TaPtGa (F-43m) | SCAN | effective mass of electrons 0.22 m₀
NaGaPH (P3m1, no. 156) | GGA-PBEsol | effective mass of electrons 0.30 m₀
CsLiTeBr5Cl (P1) | TASK | effective mass of electrons 3.32 m₀
BaPdF6 (Fm-3m) | r²SCAN (remark: doubtful) | effective mass of electrons 1.33 m₀
Na2SrMgBi2 (P-4m2) | r²SCAN | effective mass of electrons 0.08 m₀
lithium iridium sulfide (LiIrS2) (P3m1, no. 156) | TASK | effective mass of electrons 0.59 m₀
Ba2Mg2Se3S (Pmm2, no. 25) | GGA-PBEsol | effective mass of electrons 0.49 m₀
potassium lanthanum selenide (KLaSe2) (R-3m, no. 166), with the lattice vectors of RbLaSe2 | GGA-PBEsol | effective mass of electrons 0.66 m₀